Cu2O [Pn-3m] by r2SCAN+D4 -> bulk modulus 133 GPa [experiment: bulk modulus = 105 GPa]
SnPb [R-3m], biaxially strained by -3% in the (10-10) plane by DFT (LDA) (remark: doubtful) -> energy relative to the unstrained cell 8.020 meV/atom
Mo2STe3 [P3m1], biaxially strained by -2% in the (0001) plane by rev-vdW-DF2 -> electron effective mass 0.49 m_e
AlGa2N2Sb [P3m1] by SevenNet-0 (machine-learned potential) -> lowest optical phonon at the zone centre (negative if imaginary) 23.06 cm⁻¹
cubic ZrN by DFT-PBE -> bulk modulus 249 GPa [experiment: bulk modulus = 249 GPa (cubic rocksalt)]
half-Heusler NiTiGe by DFT-PBEsol -> electron effective mass 0.89 m_e
YSc2N3 [I4/mmm], +1.6% (001) biaxial strain, out-of-plane dimension fixed by DFT (LDA) -> density of states within about 0.2 eV of the Fermi level 0.024 states/eV per atom
InScN2 [R-3m], biaxially strained by -1.2% in the (0001) plane by DFT-PBEsol -> lattice constant a 3.207 Å, lattice constant c 15.65 Å, density 6.712 g/cm³, mean distance to the nearest neighbour 2.246 Å, shortest distance from In to its first shell of neighbours 2.303 Å, longest distance from In to its first shell of neighbours 2.303 Å
Hg2ZnS3 [P3m1], on the lattice of Cd2ZnS3 by DFT-PBE (remark: doubtful: the k-mesh, or the interpolation on it, may be too coarse) -> bulk modulus 60 GPa
BaSrZr2O6 [Fm-3m] by PET-OMat-S (machine-learned potential) -> volume 14.9 Å³/atom
NiFe5 [P-6m2] by DFT-PBE (remark: not the ground state; doubtful) -> density 8.915 g/cm³, mean distance to the nearest neighbour 2.422 Å, lattice constant a 2.468 Å, lattice constant c 11.93 Å, mean distance from the Fe site to its 12 nearest neighbours 2.451 Å
CdMn4O8 [C2/m] by revPBE -> formation energy -1.63 eV/atom
AlCo2O4 [Imma] by DFT-PBEsol (remark: not the ground state; doubtful: two programs disagree under PBEsol) -> largest spin moment on one atom 2.443 μB
Fe2Mn [C2/m], -2.4% [001] uniaxial strain by DFT-PBEsol -> volume 10.3 Å³/atom
CdS [P63mc], on the lattice of CdSe by DFT-PBE -> bulk modulus 28 GPa [experiment: unstrained CdS (wurtzite, P63mc): bulk modulus = 62.7 GPa]
CdSeO4 [Cmcm], +0.75% [100] uniaxial strain by DFT-r2SCAN -> volume 14.3 Å³/atom